Simulation summary

Within band alignment in G0W0 (on r2SCAN's bands), the GaTi4Ge2SbO16 (001) surface (space group Pmma) is found to have a quasiparticle ionisation energy (IE) from G_0W_0 of 8.81 eV and a depth of the G0W0 quasiparticle conduction band edge below the vacuum level of 6.96 eV.

Within r2SCAN+rVV10, Ba2Ir (space group P-3m1) is found to have a ρ of 6.10 g cm⁻³, a cohesive energy (E_coh) of 4.10 eV/atom and a DOS at EF of 0.739 per eV per atom.

Within HSE06 hybrid DFT, Sr3AlSb2P (space group Cmce) is found to have a calculated minimum direct energy gap of 1.20 eV and a calculated SOC-corrected band gap of 1.06 eV.

CuMgTeSe3O10 (space group P1) was studied in r2SCAN+U+rVV10, where its E_f equals -1.20 eV/atom.